* Ru-Ir-Co compound RuIrCo₃ in No. 107: DFT-PBEsol heat of formation 0.1 eV/atom
* Bi₄Sb₂STe₈ in No. 12: DFT-PBE (remark: doubtful: it includes the strain energy of another functional's geometry) heat of formation -0.2 eV/atom
* NbGe2 in P6222: PET-MAD-S 1.6 (machine-learned potential) average volume per atom 16 Å³/atom
* copper hydride (Cu₂H) in No. 12, v_{H}× center, 36 atoms per supercell: DFT-r2SCAN D(E) averaged from about 0.4 eV below to about 0.4 eV above EF 0.176 states/eV per atom
* yttrium scandium indium nitride (YScInN₃) in No. 107: DFT-PBEsol lattice constant a 3.308 Å, unit-cell parameter c 14.01 Å
* GaIn₃Se₃S in No. 156, In_{Se}× center (site 1 of 3), 32 atoms per supercell: PBE+D3(BJ) mean outward NN displacement Δr around the defect -0.099 Å, largest displacement of a host atom 0.103 Å
* rutile-type ZrO₂ in No. 136, N_{O} center, on 1 of 16 sublattice sites: DFT-PBEsol calculated widest band gap in the vicinity of the Fermi level 2.607 eV, calculated energy gap between occupied and unoccupied states 0.564 eV; vs expt.: undoped ZrO2 (phase not stated): band gap 5.8 eV (indirect)
* WVS2Se2 in P-6m2, Br substituting for S, 1 in 8: PBE+D3(BJ) lattice constant a 3.215 Å, unit-cell parameter c 12.26 Å, doped-site bond distance d_avg, averaged over the 3 nearest neighbours 2.611 Å, volume change per atom 0.173 %
* NbZrHfGeO₈ in No. 16: DFT-PBE average volume per atom 11 Å³/atom
* cadmium zirconium nitride (CdZrN₂) in No. 166, (10-10) slab, d_slab = 3.8 Å: DFT-PBEsol surface energy σ 1.5 J/m²
* Zn₄Mg₄Te₇Se in No. 6: PET-OMat-S+D3(BJ) (machine-learned potential) heat of formation -0.6 eV/atom
* Nb₆O₃SiC₂ in No. 5: DFT-PBEsol heat of formation -1.0 eV/atom
* TiHfGeSi₃ in No. 5, (100) slab, d_slab = 6.5 Å: DFT-PBEsol work function 4.2 eV
* lead tin telluride (PbSnTe₂) in No. 166: WC calculated energy gap 0.2 eV
* titanium tantalum niobium carbide (TiTaNbC₃) in No. 44: DFT-PBE average volume per atom 11 Å³/atom
* Mg-Al compound MgAl₂ in No. 141, In_{Al} center, (001)-oriented, in-plane biaxial strain of +1.5%, 1 of 16 sites doped: DFT-PBEsol ΔE_sub 0.3 eV